compound & symmetry & case & functional & remark & result \\
\hline
tetragonal scheelite BiVO4 & I41/a & Mn substituting for V, 1 in 4 & DFT-LDA & - & net spin moment of the cell 2 μB; largest spin moment on one atom 1.676 μB \\
GaAl3As4 & P3m1 & neutral Al vacancy (site 6 of 6), 64-atom cell & r²SCAN+D4 & doubtful: the moment doesn't fit the electron count, so bands are partly filled on this k-mesh & net spin moment of the cell 1.206 μB; largest spin moment on one atom 0.309 μB \\
Al3B3P4As2 & Cm, monoclinic & neutral V_As defect (4-fold site), 48 atoms per supercell & TASK & - & net spin moment of the cell 1 μB; largest spin moment on one atom 0.342 μB \\
Ta2O5 & Pmmn, orthorhombic & Cr_Ta defect, 25% Cr doping & GGA-PBEsol & - & net spin moment of the cell 1 μB \\
cinnabar-type HgSe & P3221 & Nb substituting for Hg, 1 in 12 & rev-vdW-DF2 & doubtful & net spin moment of the cell 0.448 μB; largest spin moment on one atom 0.253 μB \\
InFeB2O6 & R-3 & Al substituting for In, 1 in 4 & r²SCAN+rVV10 & not the ground state & net spin moment of the cell 20 μB; largest spin moment on one atom 4.142 μB \\
BaAl2S4 & P4/nbm & neutral Al vacancy (site 1 of 2), 28-atom cell & GGA-PBEsol & - & net spin moment of the cell 1 μB; largest spin moment on one atom 0.283 μB \\
BiMgBaF & P4/nmm, tetragonal & Ag_Mg defect, sublattice concentration 1/8 & r²SCAN+rVV10 & doubtful & net spin moment of the cell 1 μB \\